{"compound": "As vacancy near the interface of Al2O3 on cation-terminated In0.5Ga0.5As(001)", "system": "at 4.9 Å into In0.5Ga0.5As off interface 1, the cation-terminated In0.5Ga0.5As (001) upper face bordering Al2O3, with bonds to 2 Ga and 2 In", "method": "HSE06", "remark": "one site in one model; a metastable level; not converged with the cell's size; this method missed its lab check", "transition level above valence band of In0.5Ga0.5As (+3/+2) [eV]": 0.03, "transition level below conduction band of In0.5Ga0.5As (+3/+2) [eV]": 0.49, "transition level above valence band of amorphous Al2O3 (+3/+2) [eV]": 2.43, "transition level below conduction band of amorphous Al2O3 (+3/+2) [eV]": 3.01}
{"compound": "P vacancy with added F near the interface of pseudomorphic In0.5Ga0.5As on InP(001)", "system": "2.3 Å from interface 1 on the InP side", "method": "HISS", "remark": "one site in one model; includes a wider rearrangement of the stack; the same calculation in HSE06 missed its lab check", "transition level above valence band of In0.5Ga0.5As (+2/0) [eV]": 0.47}
{"compound": "As vacancy in the interfacial region of pseudomorphic In0.5Al0.5As on In0.5Ga0.5As(001)", "system": "9.5 Å deep in In0.5Ga0.5As from interface 2, site coordinated by 2 Ga and 2 In", "method": "HSE06", "remark": "one site in one model; a metastable level; this method missed its lab check", "transition level above valence band of In0.5Ga0.5As (+3/+2) [eV]": 0.01, "transition level below conduction band of In0.5Ga0.5As (+3/+2) [eV]": 0.51, "transition level above valence band of In0.5Al0.5As (+3/+2) [eV]": 0.23, "transition level below conduction band of In0.5Al0.5As (+3/+2) [eV]": 1.10}